Within r2SCAN meta-GGA, Cu₃TiHf (P4mm) is found to have an electronic density of states near the Fermi level (within about 0.2 eV) of 0.350 states/eV per atom, a spin polarization near E_F of -7.81 % and a highest spin magnetic moment among all atomic sites of 0.341 μB.

Within DFT-LDA, Mo7Ni (Im-3m) (on the lattice of Ta7Ni) is found to have an electronic density of states near the Fermi level (within about 0.2 eV) of 0.995 states/eV per atom and a highest spin magnetic moment among all atomic sites of 0.000 μB.

Within TM, BiAu₃Te₄ (I4/mmm) (on the lattice of In3BiTe4) (remark: doubtful) is found to have an electronic density of states near the Fermi level (within about 0.2 eV) of 0.694 states/eV per atom.

Pb₂Ru₂Sr (I4/mmm) (on the lattice of SrRu2Ge2) was studied in WC, where its electronic density of states near the Fermi level (within about 0.2 eV) equals 0.567 states/eV per atom.

AlPt₂Lu (Fm3̄m) was studied in HSE06 hybrid DFT, where its electronic density of states near the Fermi level (within about 0.2 eV) equals 0.344 states/eV per atom and its avg. Fermi velocity v_F equals 9.706 10⁵ m/s.

Within DFT (PBEsol), Fe₂Sr₂OSe₂F₂ (I4/mmm) (spins ferromagnetic) is found to have an electronic density of states near the Fermi level (within about 0.2 eV) of 0.480 states/eV per atom, a spin polarization near E_F of -34.54 % and a highest spin magnetic moment among all atomic sites of 3.263 μB.

Within DFT (PBEsol), Zr2HgAl (I4/mmm) is found to have an electronic density of states near the Fermi level (within about 0.2 eV) of 0.751 states/eV per atom, an avg. Fermi velocity v_F of 4.260 10⁵ m/s and a ΔE relative to P4/mmm of 25.73 meV per atom.

TiWNiAl5 (P2) (+3% uniaxial strain along [010]) was studied in LDA+SOC, where its electronic density of states near the Fermi level (within about 0.2 eV) equals 0.651 states/eV per atom.

Within MS2, Ru₄CuAgPtNi (Pmm2) is found to have an electronic density of states near the Fermi level (within about 0.2 eV) of 1.471 states/eV per atom.

Ru₃Te₄ (R3̄m) (on the lattice of Pt3Te4) was studied in OFR2, where its electronic density of states near the Fermi level (within about 0.2 eV) equals 0.864 states/eV per atom.

La3InO (Pm-3m) (on the lattice of Gd3InO) was studied in HSE06 hybrid DFT, where its electronic density of states near the Fermi level (within about 0.2 eV) equals 0.311 states/eV per atom.

Within N12, IrMo₂ (Cmcm) is found to have an electronic density of states near the Fermi level (within about 0.2 eV) of 0.897 states/eV per atom.

B₄N₂PSb (R3m) was studied in OFR2, where its electronic density of states near the Fermi level (within about 0.2 eV) equals 0.144 states/eV per atom.

Within optB88-vdW, C54 TiGe₂ (+3% uniaxial strain along [010]) is found to have an electronic density of states near the Fermi level (within about 0.2 eV) of 0.386 states/eV per atom.

Mn₂CaNP (Cmcm) was studied in r2SCAN-L, where its electronic density of states near the Fermi level (within about 0.2 eV) equals 0.547 states/eV per atom, its spin polarization near E_F equals -23.60 % and its highest spin magnetic moment among all atomic sites equals 1.323 μB.

ordered Mg₁.₅Zn₀.₅Au (Cmmm) (-2% uniaxial strain along [010]) was studied in TM (remark: doubtful: the k-mesh, or the interpolation on it, may be too coarse), where its electronic density of states near the Fermi level (within about 0.2 eV) equals 0.261 states/eV per atom.